Simulation summary

We ran ωB97X-D3(BJ) on gaseous ZnEt2(OH2)⁺ (doublet, cation of: aquadiethylzinc) and found that its Hirshfeld charge on the Zn atom is 0.55 e, its least positive Hirshfeld charge on one ethyl ligand is 0.00 e, its most positive Hirshfeld charge on one ethyl ligand is 0.20 e, its Hirshfeld charge on the aqua ligand is 0.26 e, its Hirshfeld spin population on the Zn atom is 0.10 and its lowest Hirshfeld spin population on one ethyl ligand is 0.25.
When gaseous ZnCl(dmae) (name: chloro(2-dimethylaminoethoxo)zinc) is calculated with ωB97X-D3(BJ), the Hirshfeld charge on the Zn atom is 0.51 e, the Hirshfeld charge on the Cl atom is -0.35 e and the Hirshfeld charge on the 2-dimethylaminoethoxo ligand is -0.15 e.
We ran ωB97X-D3(BJ) on gaseous ZnMe(OH) (name: hydroxo(methyl)zinc) and found that its Hirshfeld charge on the Zn atom is 0.54 e, its Hirshfeld charge on the methyl ligand is -0.20 e and its Hirshfeld charge on the hydroxo ligand is -0.33 e.
When gaseous Zn(OAc)2⁺ (doublet, rearranged, cation of: bis(acetato)zinc) is calculated with ωB97X-D3(BJ), the Hirshfeld charge on the Zn atom is 0.76 e and the Hirshfeld spin population on the Zn atom is 0.00.
We ran ωB97X-D3(BJ) on gaseous Zn(NEt2) (name: (diethylamido)zinc) and found that its Hirshfeld charge on the Zn atom is 0.25 e, its Hirshfeld charge on the diethylamido ligand is -0.25 e, its Hirshfeld spin population on the Zn atom is 0.84 and its Hirshfeld spin population on the diethylamido ligand is 0.15.
When gaseous ZnMe(NMe2) (name: (dimethylamido)(methyl)zinc) is calculated with ωB97X-D3(BJ), the Hirshfeld charge on the Zn atom is 0.50 e, the Hirshfeld charge on the methyl ligand is -0.21 e and the Hirshfeld charge on the dimethylamido ligand is -0.29 e.
When gaseous ZnBrI⁺ (doublet, cation of: bromoiodozinc) is calculated with ωB97X-D3(BJ), the Hirshfeld charge on the Zn atom is 0.59 e, the Hirshfeld charge on the Br atom is -0.10 e, the Hirshfeld charge on the I atom is 0.51 e, the Hirshfeld spin population on the Zn atom is 0.02, the Hirshfeld spin population on the Br atom is 0.01 and the Hirshfeld spin population on the I atom is 0.97.
We ran ωB97X-D3(BJ) on gaseous ZnMe(dmp)⁺ (doublet, cation of: (3-dimethylaminopropyl)(methyl)zinc) and found that its Hirshfeld charge on the Zn atom is 0.54 e, its Hirshfeld charge on the methyl ligand is -0.12 e, its Hirshfeld charge on the 3-dimethylaminopropyl ligand is 0.58 e, its Hirshfeld spin population on the Zn atom is 0.11, its Hirshfeld spin population on the methyl ligand is 0.07 and its Hirshfeld spin population on the 3-dimethylaminopropyl ligand is 0.82.
When gaseous ZnMe(CH2Ph) (name: (benzyl)(methyl)zinc) is calculated with ωB97X-D3(BJ), the Hirshfeld charge on the Zn atom is 0.49 e, the Hirshfeld charge on the methyl ligand is -0.23 e and the Hirshfeld charge on the benzyl ligand is -0.26 e.
We ran ωB97X-D3(BJ) on gaseous Zn(OAc)2⁻ (doublet, anion of: bis(acetato)zinc) and found that its Hirshfeld charge on the Zn atom is 0.17 e, its least positive Hirshfeld charge on one acetato ligand is -0.59 e, its most positive Hirshfeld charge on one acetato ligand is -0.58 e, its Hirshfeld spin population on the Zn atom is 0.82 and its Hirshfeld spin population on each acetato ligand is 0.09.
When gaseous ZnCl(NEt2) (name: chloro(diethylamido)zinc) is calculated with ωB97X-D3(BJ), the Hirshfeld charge on the Zn atom is 0.51 e, the Hirshfeld charge on the Cl atom is -0.32 e and the Hirshfeld charge on the diethylamido ligand is -0.19 e.
We ran ωB97X-D3(BJ) on gaseous ZnMe(SiH3)⁻ (doublet, anion of: methyl(silyl)zinc) (remark: the ion is at best metastable) and found that its Hirshfeld charge on the Zn atom is -0.04 e, its Hirshfeld charge on the methyl ligand is -0.43 e, its Hirshfeld charge on the silyl ligand is -0.53 e, its Hirshfeld spin population on the Zn atom is 0.63, its Hirshfeld spin population on the methyl ligand is 0.13 and its Hirshfeld spin population on the silyl ligand is 0.24.
When gaseous ZnH(OMe)⁻ (doublet, anion of: hydrido(methoxo)zinc) is calculated with ωB97X-D3(BJ) (remark: the ion is at best metastable), the Hirshfeld charge on the Zn atom is -0.14 e, the Hirshfeld charge on the lone H on the central Zn is -0.26 e, the Hirshfeld charge on the methoxo ligand is -0.60 e, the Hirshfeld spin population on the Zn atom is 0.75, the Hirshfeld spin population on the lone H on the central Zn is 0.10 and the Hirshfeld spin population on the methoxo ligand is 0.14.
We ran ωB97X-D3(BJ) on gaseous ZnEt(OSiMe3)⁺ (doublet, cation of: ethyl(trimethylsiloxo)zinc) and found that its Hirshfeld charge on the Zn atom is 0.62 e, its Hirshfeld charge on the ethyl ligand is -0.09 e, its Hirshfeld charge on the trimethylsiloxo ligand is 0.47 e, its Hirshfeld spin population on the Zn atom is 0.01, its Hirshfeld spin population on the ethyl ligand is 0.00 and its Hirshfeld spin population on the trimethylsiloxo ligand is 0.99.
We ran ωB97X-D3(BJ) on gaseous ZnMe(OSiMe3)⁺ (doublet, cation of: methyl(trimethylsiloxo)zinc) and found that its Hirshfeld charge on the Zn atom is 0.63 e, its Hirshfeld charge on the methyl ligand is -0.11 e, its Hirshfeld charge on the trimethylsiloxo ligand is 0.48 e, its Hirshfeld spin population on the Zn atom is 0.01, its Hirshfeld spin population on the methyl ligand is 0.00 and its Hirshfeld spin population on the trimethylsiloxo ligand is 1.
We ran ωB97X-D3(BJ) on gaseous ZnMe(OtBu)⁺ (doublet, cation of: (tert-butoxo)(methyl)zinc) and found that its Hirshfeld charge on the Zn atom is 0.65 e, its Hirshfeld charge on the methyl ligand is -0.07 e, its Hirshfeld charge on the tert-butoxo ligand is 0.42 e, its Hirshfeld spin population on the Zn atom is 0.03, its Hirshfeld spin population on the methyl ligand is 0.00 and its Hirshfeld spin population on the tert-butoxo ligand is 0.98.
When gaseous Zn(NEtMe)2⁺ (doublet, cation of: bis(ethylmethylamido)zinc) is calculated with ωB97X-D3(BJ), the Hirshfeld charge on the Zn atom is 0.59 e, the least positive Hirshfeld charge on one ethylmethylamido ligand is -0.03 e, the most positive Hirshfeld charge on one ethylmethylamido ligand is 0.44 e, the Hirshfeld spin population on the Zn atom is 0.00, the lowest Hirshfeld spin population on one ethylmethylamido ligand is 0.12 and the highest Hirshfeld spin population on one ethylmethylamido ligand is 0.88.
We ran ωB97X-D3(BJ) on gaseous ZnEt(OH)⁻ (doublet, anion of: ethyl(hydroxo)zinc) (remark: the ion is at best metastable) and found that its Hirshfeld charge on the Zn atom is -0.07 e, its Hirshfeld charge on the ethyl ligand is -0.45 e, its Hirshfeld charge on the hydroxo ligand is -0.48 e, its Hirshfeld spin population on the Zn atom is 0.71, its Hirshfeld spin population on the ethyl ligand is 0.18 and its Hirshfeld spin population on the hydroxo ligand is 0.11.
We ran ωB97X-D3(BJ) on gaseous Zn(tBu)⁺ (singlet, cation of: (tert-butyl)zinc) and found that its Hirshfeld charge on the Zn atom is 0.63 e and its Hirshfeld charge on the tert-butyl ligand is 0.37 e.
When gaseous ZnH(OtBu)⁺ (doublet, cation of: (tert-butoxo)hydridozinc) is calculated with ωB97X-D3(BJ), the Hirshfeld charge on the Zn atom is 0.63 e, the Hirshfeld charge on the lone H on the central Zn is -0.07 e, the Hirshfeld charge on the tert-butoxo ligand is 0.44 e, the Hirshfeld spin population on the Zn atom is 0.03, the Hirshfeld spin population on the lone H on the central Zn is 0.00 and the Hirshfeld spin population on the tert-butoxo ligand is 0.98.
When gaseous ZnCl(dmp)⁻ (doublet, anion of: chloro(3-dimethylaminopropyl)zinc) is calculated with ωB97X-D3(BJ) (remark: the ion is at best metastable), the Hirshfeld charge on the Zn atom is 0.00 e, the Hirshfeld charge on the Cl atom is -0.52 e, the Hirshfeld charge on the 3-dimethylaminopropyl ligand is -0.48 e, the Hirshfeld spin population on the Zn atom is 0.71, the Hirshfeld spin population on the Cl atom is 0.06 and the Hirshfeld spin population on the 3-dimethylaminopropyl ligand is 0.23.
When gaseous ZnCl2(NH3)⁻ (doublet, anion of: amminedichlorozinc) is calculated with ωB97X-D3(BJ), the Hirshfeld charge on the Zn atom is 0.00 e, the Hirshfeld charge on each Cl atom is -0.54 e, the Hirshfeld charge on the ammine ligand is 0.08 e, the Hirshfeld spin population on the Zn atom is 0.79, the Hirshfeld spin population on each Cl atom is 0.07 and the Hirshfeld spin population on the ammine ligand is 0.07.
We ran ωB97X-D3(BJ) on gaseous ZnMe(NEtMe)⁺ (doublet, cation of: (ethylmethylamido)(methyl)zinc) and found that its Hirshfeld charge on the Zn atom is 0.61 e, its Hirshfeld charge on the methyl ligand is -0.09 e, its Hirshfeld charge on the ethylmethylamido ligand is 0.48 e, its Hirshfeld spin population on the Zn atom is 0.04, its Hirshfeld spin population on the methyl ligand is -0.01 and its Hirshfeld spin population on the ethylmethylamido ligand is 0.96.
When gaseous Zn(OEt)⁻ (singlet, anion of: ethoxozinc) is calculated with ωB97X-D3(BJ), the Hirshfeld charge on the Zn atom is -0.36 e and the Hirshfeld charge on the ethoxo ligand is -0.64 e.